Computed values

AgIn2Pt3 in P4/mmm, No. 123 by PET-OMAD-S (machine-learned potential) => bulk modulus 161 GPa
CIN in R3m by rVV10 => bulk modulus 15 GPa
C6H17BiN2O5 in P-1, No. 2 by rVV10 => bulk modulus 15 GPa
Ca4PdSe6 in R-3c, No. 167 by DFT (PBEsol) => bulk modulus 40 GPa